First-principles data

Compound	Space group	System	Theory	Remark	Result	expt.
CaYAgTe$_{2}$Se	Cmcm, no. 63	-	r2SCAN+rVV10	-	silver phonon band centre 89 cm-1; calcium phonon band centre 120 cm-1; yttrium phonon band centre 126 cm-1; tellurium phonon band centre 100 cm-1; selenium phonon band centre 134 cm-1	-
V4Fe2Si5	Ibam	at 600 K	r²SCAN	metallic, and in good metals electrons carry most of the heat; the lattice part leaves out scattering by electrons, so may be too high	a-axis phonon thermal conductivity κ$_{ph}$ 4.0 W/(m K); lattice contribution to the b-axis thermal conductivity 4.3 W/(m K); lattice thermal conductivity along [001] 6.0 W/(m K)	-
LaPtSi2	Cmcm	-	PBEsol+SOC	-	plasma frequency 4.2 eV; rms electron speed at E$_{F}$ 0.59 ×10⁶ m/s; total DOS at the Fermi level (both spins) 0.36 per eV per atom; electron-phonon interaction constant λ$_{el}$-ph 0.37; electron-phonon coupling parameter for transport 0.36; phonon energy at 50% of the integrated transport EPC strength λ$_{tr}$ 20 meV	-
Rb$_{3}$ZnH$_{5}$	I4/mcm, no. 140	p-type carriers	r2SCAN+SOC	-	S (900 K, doping 1e+18 cm⁻³) 664 μV/K; S (900 K, doping 1e+19 cm⁻³) 466 μV/K; S (900 K, doping 1e+20 cm⁻³) 272 μV/K; S (900 K, doping 1e+21 cm⁻³) 102 μV/K	-
Mg$_{3}$MoN$_{4}$	Pmn2$_{1}$, no. 31	-	r²SCAN	-	second-order elastic constant C$_{44}$ 67.2 GPa; second-order elastic constant C$_{55}$ 71.3 GPa; second-order elastic constant C$_{66}$ 58.2 GPa	-
InGa$_{7}$Sb$_{8}$	F$\bar{4}$3m, no. 216	at 600 K	r2SCAN+rVV10	-	cubic anharmonic force as a percentage of the harmonic force at classical thermal displacements 25; percent of heat-carrying phonon scattering due to four-phonon processes 28	-
L12 TaRh3	Pm-3m	-	r²SCAN	-	vibrational Helmholtz energy A$_{vib}$ at 50 K 31 meV atom⁻¹; vibrational Helmholtz energy A$_{vib}$ at 100 K 28 meV atom⁻¹; vibrational Helmholtz energy A$_{vib}$ at 200 K 10 meV atom⁻¹; vibrational Helmholtz energy A$_{vib}$ at 298 K -18 meV atom⁻¹; vibrational Helmholtz energy A$_{vib}$ at 600 K -148 meV atom⁻¹; vibrational Helmholtz energy A$_{vib}$ at 1000 K -381 meV atom⁻¹	-
LaBiCu$_{2}$O$_{2}$Se$_{2}$	P4mm, no. 99	-	r²SCAN	without LO-TO splitting	highest optical phonon frequency at Γ 430 cm-1	-
Na$_{3}$SbO$_{4}$	P2/c, no. 13	p-type carriers	r2SCAN+SOC	The holes are so heavy that they may hop rather than move in bands, which the calculation assumes	max. power factor/τ (T = 300 K) 18 ×10¹⁰ W/(m K² s); max. power factor/τ (T = 600 K) 16 ×10¹⁰ W/(m K² s); max. power factor/τ (T = 900 K) 14 ×10¹⁰ W/(m K² s)	-
BaCa$_{2}$Bi$_{2}$	P$\bar{3}$m1, no. 164	-	HSE06+SOC	-	intrinsic thermopower at 600 K -351 μV/K; intrinsic thermopower at 900 K -349 μV/K	-
CaLaGa3S7	P21	-	r²SCAN	-	RMS atomic displacement (Ca, a axis, 298 K) 0.139 Å; rms displacement of Ca along the b axis at 298 K 0.146 Å; root-mean-square displacement of calcium along the c axis at 298 K 0.180 Å; RMS atomic displacement (La, a axis, 298 K) 0.104 Å; rms displacement of La along the b axis at 298 K 0.106 Å; root-mean-square displacement of lanthanum along the c axis at 298 K 0.104 Å	-
AgGaSnS$_{4}$	I$\bar{4}$, no. 82	-	r2SCAN+rVV10 and r2SCAN	-	Froehlich coupling parameter of the electron polaron 0.584; electron polaron binding energy 18 meV; effective mass of the electron polaron 0.28 m₀; average LO phonon energy 31 meV	-
HgCd$_{2}$Te$_{3}$	Cc, no. 9	at 300 K	r2SCAN+rVV10	-	phonon frequency at 50% of cumulative κ$_{lat}$ (grain size 100 nm) 29 cm-1; phonon frequency at 90% of cumulative κ$_{lat}$ (grain size 100 nm) 78 cm-1	-
orthorhombic BaGe$_{2}$	-	-	r²SCAN	-	RMS atomic displacement (Ba, a axis, 298 K) 0.122 Å; rms displacement of Ba along the b axis at 298 K 0.115 Å; root-mean-square displacement of barium along the c axis at 298 K 0.116 Å; RMS atomic displacement (Ge, a axis, 298 K) 0.125 Å; rms displacement of Ge along the b axis at 298 K 0.124 Å; root-mean-square displacement of germanium along the c axis at 298 K 0.121 Å	-
γ-TeO2	P212121	-	r²SCAN	-	a-axis CTE at 300 K 13.5 ppm/K; thermal expansion coefficient along the b axis at 300 K 31.0 ppm/K; lattice thermal expansion coefficient (1/c)(dc/dT) at 300 K 6.5 ppm/K	TeO2 (amorphous): linear thermal expansion coefficient = 17 10⁻⁶/K; TeO2 (tetragonal, P41212): linear thermal expansion coefficient = 4.9 10⁻⁶/K (single crystal, along c)
AgGaGeSe$_{4}$	I$\bar{4}$, no. 82	at 300 K	r2SCAN+rVV10	-	a-axis phonon thermal conductivity κ$_{ph}$ 2.0 W/(m K); lattice contribution to the b-axis thermal conductivity 2.0 W/(m K); lattice thermal conductivity along [001] 2.2 W/(m K)	-